Computed values

| compound | symmetry | case | method | remark | result |
|---|---|---|---|---|---|
| cubic BAs | F-43m | - | r²SCAN+rVV10 | - | formation energy -0.11 eV/atom |
| MnFe14Al | Cmmm | - | r²SCAN | - | density 7.50 g/cm³; energy above competing phases 37 meV/atom; cohesive energy 4.52 eV/atom; states at Fermi level 0.69 per eV per atom |
| MgCd3O4 | P-43m | interstitial F | r²SCAN, against HSE06's band edges | - | defect's acceptor level, above the valence-band top 0.86 eV; defect's deepest level, from the nearer band edge 0.86 eV |
| EuMgPd | Pnma | - | BEEF-vdW | - | density 6.36 g/cm³; energy above competing phases -36 meV/atom; states at Fermi level 0.58 per eV per atom |
| Th₂Cu₂Sn | Cmmm | (010) surface | RPBE | - | adsorption energy of O by RPBE -2.29 eV; adsorption energy of CO by RPBE -1.67 eV; adsorption energy of O less that of CO by RPBE -0.62 eV |
| ZrCuGa | P6₃/mmc | - | r²SCAN | - | formation energy -0.49 eV/atom |
| Cr₃TeI₇ | P3m1 | - | r²SCAN+rVV10 | - | formation energy -0.60 eV/atom |
| Ac2HgIn | Pmma | - | r²SCAN | - | shear modulus 14 GPa; Young's modulus 39 GPa |
| Zr₈Mo₁₅O₆₀(SO₄) | Cm | - | rev-vdW-DF2 | - | volume 16.3 Å³/atom |
| Cd₃Zn₁₂VSe₁₆ | R3m | (314̄2) surface | r²SCAN | perhaps lowered by a distortion | surface energy 0.53 J/m2 |
| CdS2O6F2 | P-3 | - | r²SCAN+rVV10 | - | shear modulus 11 GPa; Young's modulus 28 GPa |
| Ti₄Ta₂C₅ | C2/m | - | r²SCAN | - | net magnetic moment 0.00 μB/atom |
| SZO | Cmcm | (010) surface | r²SCAN | - | surface energy 1.27 J/m2 |
| Sc₂GeTe₄ | C2/m | K dopant on a Ge site (KGe) | a hydrogen-like model (on r²SCAN+rVV10's band mass) | a hydrogen-like estimate | defect's acceptor level, above the valence-band top 0.00 eV; defect's deepest level, from the nearer band edge 0.00 eV |
| Ti₂MoB₂ | P4/mbm | - | r²SCAN | - | net magnetic moment 0.00 μB/atom |
| Ba3V2O7 | I4/mmm | (001) surface | r²SCAN | - | work function 1.24 eV |